rev-vdW-DF2 run on CO on Al/Co-terminated CoAl(110) in the presence of preadsorbed AlCl (6.6 × 10¹⁴ cm⁻²), 0.91 nm² cell finished: minimum bond length from adsorbed-species carbon to surface cobalt = 1.73 Å, adsorbate C–O bond length = 1.17 Å